Calculated properties

| Crystal | System | Method | Remark | Result |
|---|---|---|---|---|
| substitutional Ga on the Mo site in freestanding 2H-MoS2 monolayer | - | r2SCAN+rVV10 + spin-orbit coupling | such values missed their lab check | (−1/−2) defect level above the top of the valence band 1.92 eV; (−1/−2) defect level below the bottom of the conduction band -0.19 eV; (-1/-2) charge transition level relative to the vacuum level -4.20 eV |
| a free-standing (-101) film of 8 cation layers cut from monoclinic (P21/c) HfO2 | 1×2 cell, bare | LDA on r2SCAN+rVV10 geometries | not checked against measurements | specific surface energy (mean of both faces) 1.71 J m-2; E − E(bulk monoclinic P21/c) 463.2 meV per cation; abs. face-to-face vacuum-level offset 0.00 eV |